We ran MACE-MPA-0 (machine-learned potential) on rhombohedral Bi5Sb3 (R3m, No. 160) and found that its elastic constant C44 is 12.30 GPa, its Poisson's ratio (Hill average) is 0.349, its longitudinal speed of sound in a polycrystal is 2.373 km/s, its transverse speed of sound in a polycrystal is 1.142 km/s and its elastic Debye temperature is 116.4 K.